Calculated properties

splitting of surface-bound HCOOH into surface-bound COOH and one H adatom on Ru(101̄5) with C6H5C2H5 preadsorbed at an areal density of 1.8 nm⁻², 1.69 nm² cell, PhEt: ethylbenzene by optB88-vdW//rev-vdW-DF2 (remark: the same calculation in rev-vdW-DF2 missed its lab check on clean surfaces' barriers; an adsorbed state may be short-lived; the saddle is mainly another motion than the bond's breaking) => activation barrier from the adsorbed reactant 0.16 eV
dissociation of adsorbed cyclo[C(CH₂CH₃)(SiI₃)CHCHCHCH] into adsorbed cyclo[C(CH₂CH₃)(SiI₂)CHCHCHCH] and adsorbed I on the Ni/Si-terminated NiSi(010) slab (axis convention b < a < c) by RPBE//rev-vdW-DF2 (remark: the surface itself rearranges; may include a sideways shift of the top layer, which this method favours; further bonds break past the saddle) => activation barrier from the adsorbed reactant 0.30 eV
reaction Rh(EtCp)(chd)* → Rh(chd)* + (EtCp)* on Rh(111) precovered with 1.3 (EtCp) per nm², 1.57 nm² cell, chd: 1,3-cyclohexadiene by rev-vdW-DF2 (remark: this method missed its lab check on clean surfaces' barriers; the path may rise further; only an estimate, as no saddle converged) => activation barrier from the adsorbed reactant 0.50 eV
reaction Ir(EtCp)(chd)* → Ir(EtCp)* + chd* on Ir(211) precovered with 1.6 (EtCp) per nm², 1.82 nm² cell, chd: 1,3-cyclohexadiene by r2SCAN+rVV10//rev-vdW-DF2 (remark: the same calculation in rev-vdW-DF2 missed its lab check on clean surfaces' barriers; an adsorbate's ring lies on the surface, and has nearly left its metal) => activation barrier from the adsorbed reactant 0.86 eV
SiHCl₃(ads) → SiCl₃(ads) + H(ads) on iPr-amd-precovered (1.3 nm⁻²) Co/Si-terminated CoSi(100), 1.56 nm² cell, iPr-amd: N,N'-diisopropylacetamidinate by rev-vdW-DF2 (remark: this method missed its lab check on clean surfaces' barriers) => activation barrier from the adsorbed reactant 0.41 eV
reaction Ni(CH2CHCH)(Cp)* → Ni(Cp)* + CH2CHCH* on Al-terminated Ni2Al3(10-11) by rev-vdW-DF2 (remark: this method missed its lab check) => activation barrier from the adsorbed reactant 0.13 eV
cleavage of one H atom from adsorbed CH₃CCHC to form CH₂CCHC* and H* on the Sc/Si termination of ScSi(010) (axes chosen so that c < a < b) by optB88-vdW//rev-vdW-DF2 (remark: the same calculation in rev-vdW-DF2 missed its lab check) => activation barrier from the adsorbed reactant 1.15 eV
elementary step CH₃O* + * → CH₃* + O* on NiAl(100) with Al termination by r2SCAN+rVV10//rev-vdW-DF2 (remark: the same calculation in rev-vdW-DF2 missed its lab check) => activation barrier from the adsorbed reactant 1.55 eV
SiCl₄* scission to SiCl₃* + Cl* on Si-terminated IrSi (011) (axis convention b < a < c) precovered by 5.1 F nm⁻², in-plane cell area 1.57 nm² by RPBE//rev-vdW-DF2 (remark: the barrier may be too high, as the path starts above the reactants' lowest state; the surface itself rearranges; the layer rearranges into a higher form than its reference, and a lower one may exist; the reactant is unbound in this method, so this means little) => activation barrier from the adsorbed reactant 2.52 eV
the reaction N(CH3)2* → CH3NCH2* + H* on Si-terminated MnP-type RhSi(011) (axes b < a < c) precovered with 12.6 Si per nm², 1.58 nm² cell by optB88-vdW//rev-vdW-DF2 (remark: the same calculation in rev-vdW-DF2 missed its lab check on clean surfaces' barriers; the surface itself rearranges; the search may have missed a lower arrangement of the layer; the barrier may be too low, as DFT didn't follow the whole path) => activation barrier from the adsorbed reactant 0.94 eV, reverse activation barrier from the separately adsorbed products 1.23 eV, energy of the transition state less that on the clean surface, both relative to the gas 0.26 eV
splitting of surface-bound CH₃CH₂OH into surface-bound CH₂CH₂OH and one H adatom on Mo(110) with C6H5C2H5 preadsorbed at an areal density of 1.7 nm⁻², 1.75 nm² cell, PhEt: ethylbenzene by RPBE//rev-vdW-DF2 (remark: the search may have missed a lower arrangement of the layer; the reactant is unbound in this method, so this means little) => activation barrier from the adsorbed reactant 1.02 eV
elementary step Si(CH₃)₂(CHCH₂)* → Si(CH₃)(CHCH₂)* + CH₃* over Al/Cu-terminated CuAl₂(101) (θ phase) by RPBE//rev-vdW-DF2 => activation barrier from the adsorbed reactant 0.98 eV
surface reaction CH₂CN_ads → CHCN_ads + H_ads on HfN(100), Hf/N termination by RPBE//rev-vdW-DF2 => activation barrier from the adsorbed reactant 1.38 eV
decomposition of surface-bound SiCl₄ to surface-bound SiCl₃ and Cl on Si-terminated CoSi₂(111) bearing a Cp precoverage of 3.4 per nm², in-plane cell area 1.49 nm² by optB88-vdW//rev-vdW-DF2 (remark: the same calculation in rev-vdW-DF2 missed its lab check on clean surfaces' barriers; the barrier may be too high, as the path starts above the reactants' lowest state; the surface itself rearranges; the layer rearranges into a higher form than its reference, and a lower one may exist; the search may have missed a lower arrangement of the layer; the barrier may be too low, as DFT didn't follow the whole path) => activation barrier from the adsorbed reactant 1.55 eV, energy of the transition state relative to the gas-phase reactant 0.96 eV
the reaction MoOBr3* → MoBr3* + O* on Si-terminated hexagonal MoSi2(10-11) by RPBE//rev-vdW-DF2 (remark: the surface itself rearranges; further bonds break past the saddle) => activation barrier from the adsorbed reactant 0.56 eV
Al(Me-amd)(C₂H₅)₂* dissociation into Al(Me-amd)(C₂H₅)* and C₂H₅* on Al/Ru-terminated RuAl(110), Me-amd: N,N'-dimethylacetamidinate by r2SCAN+rVV10//rev-vdW-DF2 (remark: the same calculation in rev-vdW-DF2 missed its lab check; the slab's lower magnetic state isn't used) => activation barrier from the adsorbed reactant 0.46 eV, energy of the transition state relative to the gas-phase reactant -2.34 eV
SiI₃(ads) → SiI₂(ads) + I(ads) on C54-TiSi₂(131) (Si/Ti termination, a < b < c) by optB88-vdW//rev-vdW-DF2 (remark: the same calculation in rev-vdW-DF2 missed its lab check) => activation barrier from the adsorbed reactant 0.02 eV
*AlF₂ → *AlF + *F over Pt(111) by r2SCAN+rVV10//rev-vdW-DF2 (remark: the same calculation in rev-vdW-DF2 missed its lab check) => activation barrier from the adsorbed reactant 1.56 eV
AlCl₃* → AlCl₂* + Cl*, Al/Cu-terminated η2-CuAl(001), axes b < c < a by RPBE//rev-vdW-DF2 => activation barrier from the adsorbed reactant 0.75 eV, energy of the transition state relative to the gas-phase reactant -0.66 eV
bond scission in SiF₂CH₃* to give CH₃* and SiF₂* on ZrSi₂(021) with Si termination (axis convention c < a < b) by r2SCAN+rVV10//rev-vdW-DF2 (remark: the same calculation in rev-vdW-DF2 missed its lab check) => activation barrier from the adsorbed reactant 1.74 eV
surface reaction AlBr₂I* → AlBr₂* + I* on aluminum-terminated D023-ZrAl₃(110) by optB88-vdW//rev-vdW-DF2 (remark: the same calculation in rev-vdW-DF2 missed its lab check; the saddle is mainly another motion than the bond's breaking) => activation barrier from the adsorbed reactant 0.04 eV, energy of the transition state relative to the gas-phase reactant -2.39 eV
the reaction cyclo[CH(CH3)CH2N(CH3)2SiO]* → SiN(CH2CH(CH3)(O))(CH3)2* on Ni(111) by RPBE//rev-vdW-DF2 => activation barrier from the adsorbed reactant 1.71 eV